DFT results

interstitial H in amorphous In-Ga-Zn-O with an In:Ga:Zn atomic ratio of 2:1:1, 171-atom sample no. 3, Fermi level at the conduction band minimum, against ½H2 by DD-PBE0 (remark: a learned potential made the glass; the activation energy is too high, to judge by measurements; the highest saddle's energy is only estimated) -> formation plus migration energy for long-range diffusion, from the lowest-energy site, charge state +1 0.53 eV
clean Mo(110), reaction AlEt3 → AlEt2* + Et* (AlEt3 = triethylaluminium), 1.12 nm² cell, gas at 10 Pa by transition-state theory on optB88-vdW//r2SCAN+rVV10 (remark: r2SCAN+rVV10 missed its lab check on sticking probabilities) -> log10 of the rate constant from the adsorbed state in s⁻¹ at 250 °C 11.8
indium antimonide, Zr on the In site, with the pure elements as reservoirs by HSE (remark: an unsure finite-size correction; a hybrid suits this metal reservoir poorly; not checked against measurements) -> defect formation enthalpy with the Fermi energy at midgap 0.53 eV, preferred defect charge q with the electron chemical potential at mid-gap 1 e, defect formation energy at the valence band maximum (q = +1) 0.35 eV
a-SiO2 (4.1 OH/nm²), reaction [C4H6O2]H* + RuO4 → [C4H6O2]ORuO2(OH)* at a full inhibitor layer of butanoic acid (bound by nPrCOOH + OH* → C4H7O2* + H2O; 3.4 per nm²), less one molecule per cell,, 1.45 nm² cell, gas at 10 Pa by transition-state theory on HSE06-D3(BJ)//r2SCAN+rVV10 (remark: not checked against measurements; its electronic state is in doubt; one patch of a glass that a learned potential made; the slab has a lower form; with estimated vibrations) -> Arrhenius activation energy referenced to the adsorbed state at 250 °C 0.98 eV, log10 of the rate constant from the adsorbed state in s⁻¹ at 250 °C 2.8, decadic logarithm of the reverse reaction rate constant, k in s⁻¹, at 250 °C -8.4, log10 of the reaction probability per surface collision at 250 °C -8.8